Simulation summary

interstitial O near the interface of amorphous HfO2 on amorphous InGaZn4O7, 2.4 Å into the amorphous HfO2 from interface 1, bonded to 3 Hf + 1 O at charge +2, bonded to 4 Hf at charge -2 | DFT-r2SCAN (remark: one site in one model; the glass itself may hold the carrier; the defect moves or rebonds away from this site; the same calculation in HSE06 missed its lab check) | trap energy E_T − E_V for the +2/0 transition, with respect to the a-InGaZn4O7 valence band 0.23 eV
reaction AlCpI* → Al(Cp)* + I* on Al/Cu-terminated θ-CuAl2(101) | RPBE//rev-vdW-DF2 (remark: this method puts whole depositions too far uphill) | reaction energy with each species adsorbed separately -0.66 eV
ordered Hf0.5Zr0.5O2 in Pc, C_{O}, O site, CN = 2 Hf + 2 Zr, ⟨d⟩ = 2.19 Å, M = 0 μB (q = +2) and 1 μB (q = +1), metastable geometry for q = +2 | HISS (remark: one charge is never the lowest (negative U); such values missed their lab check) | relaxation energy in charge state +2, from the equilibrium geometry of charge state +1 1.48 eV | Huang–Rhys factor S for relaxation in charge state +2 from the geometry of charge state +1 41 | effective phonon energy ħΩ in charge state +2, along the +2/+1 configuration coordinate 31 meV | relaxation energy in charge state +1, from the equilibrium geometry of charge state +2 1.49 eV | Huang–Rhys factor S for relaxation in charge state +1 from the geometry of charge state +2 40 | effective phonon energy ħΩ in charge state +1, along the +2/+1 configuration coordinate 33 meV
amorphous Ga-Zn mixed oxide with a molar Ga-to-Zn ratio of 1:1, Ga atom (bonded to 4 O at 1.81 to 1.87 Å), defect-free, melt-quenched sample 3 | HSE06 on r2SCAN geometries (remark: such values missed their lab check; a learned potential made the glass) | ⁷¹Ga C_Q 14.8 MHz
a-HfO2-coated MoS2 monolayer, O dangling bond (backed by two Hf) (charge -1; 1.2 Å into the amorphous HfO2 from the interface; nearest its centre are O at 0.0 Å, Hf at 2.0 Å and Hf at 2.0 Å) in a stack | PBEsol on HSE06+D3(BJ) geometries (remark: atoms' shifts narrowly missed their lab check; one small model of the interface) | defect-induced initial-state O 1s core-level shift for one atom 2.8 Å from the defect center -0.29 eV | defect-induced initial-state S 2p core-level shift for one atom 3.0 Å from the defect center -0.29 eV | defect-induced initial-state O 1s core-level shift for one atom 3.1 Å from the defect center -0.26 eV | defect-induced initial-state O 1s core-level shift for one atom 3.2 Å from the defect center -0.25 eV | defect-induced initial-state S 2p core-level shift for one atom 3.5 Å from the defect center -0.18 eV | defect-induced initial-state S 2p core-level shift for one atom 3.6 Å from the defect center -0.15 eV
alpha-quartz silica, (O_{i}–S_{O}) defect complex, charge -1, spin 1/2, about C1 symmetry, nucleus: O with 2 Si at 1.62 Å, 2.77 Å from the atom with the most spin | r2SCAN on HSE06 geometries (remark: this charge is never the stable one) | oxygen-17 quadrupole coupling constant (QCC) -5.67 MHz | N↑ − N↓ in the atom's Voronoi cell 0.023 electrons
wurtzite GaN in P63mc, Ca on Ga's site next to F on N's site, charge +1, atom: Ca with 3 N at 2.21 to 2.24 Å and 1 F at 2.22 Å, part of the defect | HSE06 ΔSCF on r2SCAN geometries (remark: such values missed their lab check, which had only other elements) | Ca 2p core-level shift with respect to Ca_Ga in the -1 charge state 1.66 eV
reaction HI* → H* + I* on Ru(0001) precovered with 1.3 cod per nm², 1.59 nm² cell, cod: 1,5-cyclooctadiene | harmonic transition-state theory on RPBE//rev-vdW-DF2 (remark: the saddle is mainly another motion than the bond's breaking) | log10 of the rate constant of the forward reaction in s⁻¹ at 200 °C 12.5 | log10 of the rate constant of the forward reaction in s⁻¹ at 300 °C 12.7 | log10 of the rate constant of the forward reaction in s⁻¹ at 400 °C 12.8 | 300 °C reverse rate constant per site at unit coverages, log10(k/s⁻¹) -6.4
reaction Rh(PF3)* → Rh* + PF3* on Al/Rh-terminated RhAl(110) precovered with 11.9 Al per nm², slab area 1.01 × 10⁻¹⁴ cm² per cell | rev-vdW-DF2 | d(Rh–P) at the transition state for the bond being cleaved 3.00 Å | modulus of the imaginary harmonic frequency of the transition structure on a rigid slab 79 1/cm | Q_ads^TS (Bader, net) -1.98 e | ZPE difference between transition state and initial state -0.04 eV
amorphous In-Ga oxide (In:Ga = 1:2), O atom (bonded to 3 Ga at 1.88 to 1.93 Å), defect-free, quenched sample 7 | HSE06 on r2SCAN geometries (remark: such values missed their lab check; a learned potential made the glass) | C_Q (e²qQ/h) of ¹⁷O 6.56 MHz
ZrCl4 + CH3C(O)OH → Zr(CH3C(O)O)Cl3 + HCl (protonolysis, gas phase) | PW6B95-D3(BJ)//ωB97X-D3(BJ) (remark: the same calculation in ωB97M-V missed its lab check on activation energies) | enthalpy of activation at 298 K (singlet pathway, from separated reactants) 1.8 kJ/mol
reaction Ni(EtCp)* → Ni(cyclo[C(CHCH3)CHCHCHCH])* + H* on Al-terminated NiAl(100) | harmonic transition-state theory on RPBE//rev-vdW-DF2 | log10 of the rate constant of the forward reaction in s⁻¹ at 200 °C 1.6 | log10 of the rate constant of the forward reaction in s⁻¹ at 300 °C 3.4 | log10 of the rate constant of the forward reaction in s⁻¹ at 400 °C 4.7 | 300 °C reverse rate constant per site at unit coverages, log10(k/s⁻¹) 4.4